Simulation summary

crystal, symmetry, system, method, closest He-Si contact [angstrom], closest He-Ir contact [angstrom], distance from He to the nearest ideal Si lattice site (vacant) [angstrom], He hop length [angstrom]
IrSi, #62, "helium interstitial migration, on the way He takes a site of Si and pushes that atom out, at the highest saddle for diffusion in three dimensions, He next to 2 Si and 4 Ir, host Si displaced off the lattice sites", DFT (r2SCAN), 2.07, 2.10, 1.32, 2.51